DFT results

PBEsol+DMFT gives TiV2N (space group P4/nmm) a maximum PM-phase persistent d-shell moment of 0.338 Bohr magnetons, a largest unscreened (instantaneous) d-shell local moment of 1.914 Bohr magnetons and a QP mass enhancement of 1.336. PBEsol+DMFT gives tetragonal MnNaRb₂F₆ (space group I4/mmm) a maximum PM-phase persistent d-shell moment of 3.915 Bohr magnetons and a largest unscreened (instantaneous) d-shell local moment of 3.962 Bohr magnetons. PBEsol+DMFT gives orthorhombic AlCu₆Co (space group Pmmm) a maximum PM-phase persistent d-shell moment of 0.955 Bohr magnetons and a largest unscreened (instantaneous) d-shell local moment of 1.598 Bohr magnetons. PBEsol+DMFT gives the (101̄1) hexagonal triiron aluminide surface (space group P6₃/mmc) (9.0 Å thick) a maximum PM-phase persistent d-shell moment of 2.314 Bohr magnetons, a largest unscreened (instantaneous) d-shell local moment of 2.609 Bohr magnetons and a QP mass enhancement of 4.449.